Computed values

PBEsol (partly with r2SCAN force constants) + T-matrix predicts that Be on C's site in 4H-SiC (P63mc) (4H polytype, quasi-cubic (k) C site, charge +4, Be relaxed off the site, like an interstitial beside a vacancy) (remark: not checked against measurements; the defect's scattering is probably a little low; a weak resonance can come from the cell's size; from a small supercell, whose images affect the defect strongly) has a resonance frequency for phonon scattering of 4.3 THz.